Calculated properties

Within RPBE, Ta diffusion along the Σ5 (310)[001] symmetric tilt grain boundary in bcc Mo (remark: the same calculation in r2SCAN missed its lab check) is found to have a segregation energy relative to the most stable site in bulk Mo (negative = favourable) of 0.03 eV. Within r²SCAN, B diffusion along the Mo(110)/Ti-terminated TiN(111) coincidence interface (14:13 supercell match, relative rotation 0.8°, with the strain (0.2% and -2.7%) applied to TiN) (remark: this method missed its lab check; an idealized interface) is found to have a segregation energy relative to the most stable site in bulk Mo (negative = favourable) of -1.94 eV.